Calculated properties

DFT-LDA predicts that the neutral point defect V(Ti) in ZrGa2-type TiAl2 (36-atom cell) has a density of states within about 0.4 eV of the Fermi level of 0.517 states/eV per atom.

revPBE predicts that Pt2PdAu (Pmm2, orthorhombic) (remark: doubtful: the average over energy may be far from the value at the Fermi level itself, and can even change the other way) has a density of states within about 0.4 eV of the Fermi level of 1.193 states/eV per atom.

GGA-PBEsol predicts that the point defect B(C) in Si2CGe (Pmn21, orthorhombic) (25% B) has a density of states within about 0.4 eV of the Fermi level of 0.095 states/eV per atom.

r²SCAN+D3(BJ) gives the neutral point defect V(Te) in PtSeTe (P3m1, trigonal) (27-atom cell) a density of states within about 0.4 eV of the Fermi level of 0.359 states/eV per atom.